Calculated properties

At the r2SCAN+rVV10 level, a free-standing (110)-cut membrane of rutile-structured GeO2 (P42/mnm) comprising 6 cationic layers (2x1 cell, bare film, Al-doped at 2 Ge sites with 1 O vacancy, cell area 36 Å², dopants in the 2nd cation layer) (remark: not checked against measurements) shows a solution energy (taking up corundum and giving off rutile GeO2) of 0.658 eV per Al and a dopant-induced shift in the vacuum-level step ΔE_vac (dopant side minus far side) of -2.19 eV.
At the PBEsol on r2SCAN+rVV10 geometries level, a free-standing (111) film of 6 cation layers cut from polar orthorhombic (Pca21) HfO2 (polar axis c, with 1 × (OH⁻ added on the positive face and H⁺ added on the negative face), doped with 2 Al for Hf and 1 O vacancy per 45 Å² cell, dopants in the outermost cation layer at the polarization's negative face) (remark: not checked against measurements; includes a lasting rearrangement of the host) shows an energy to dissolve Al from α-alumina, with the displaced host cations forming monoclinic HfO2 of 0.624 eV per Al.